At the LDA level, a (10-11) slab of Ca-Y-Au compound Ca2Y2Au3 [R-3m, no. 166] (thickness t = 8.5 Å) shows a work function of 2.20 eV.

According to v2-sregTM, a (101) slab of Fe-Rh-Al compound FeRh2Al3 [P4/mmm, no. 123] (thickness t = 8.3 Å) has a work function of 4.22 eV.